Computed values

elementary step SiH$_{4}$* + * → SiH$_{3}$* + H* on Mo(321)
functional: RPBE//rev-vdW-DF2
remark: the path may rise further; it probably has a faster way to split; only an estimate, as no saddle converged; a reactant or product has no intact minimum
transition-state energy referenced to the vapour-phase reactant: -1.59 eV

splitting of surface-bound HCl into chlorine and hydrogen adatoms on the (111) face of rhodium already carrying 7.9 CO per square nanometer, 1.01 nm² cell
functional: rev-vdW-DF2
remark: this method missed its lab check on clean surfaces' barriers; any barrier to entering the layer is left out
transition-state energy referenced to the vapour-phase reactant: -0.08 eV

RuO$_{2}$* dissociation to RuO* + O* on N/Ru(0001) with 5.9 N atoms/nm², 1.02 nm² cell
functional: optB88-vdW//rev-vdW-DF2
remark: the same calculation in rev-vdW-DF2 missed its lab check on clean surfaces' barriers; any barrier to entering the layer is left out
transition-state energy referenced to the vapour-phase reactant: -3.53 eV